DFT results

According to PBE0-D3(BJ)//ωB97X-D3(BJ), the electron-induced ion-pair dissociation of gaseous C₂F₅COF into CF₃⁺ and CF₂CFO⁻ (parent molecule: pentafluoropropionyl fluoride) (remark: not checked against measurements) has a thermodynamic threshold energy at 0 K of 10.46 eV. According to PBE0-D3(BJ)//ωB97X-D3(BJ), the electron-induced heterolysis NiO(OH) → NiO⁺ + OH⁻ in the gas phase (remark: not checked against measurements) has a thermodynamic threshold energy at 0 K of 11.00 eV.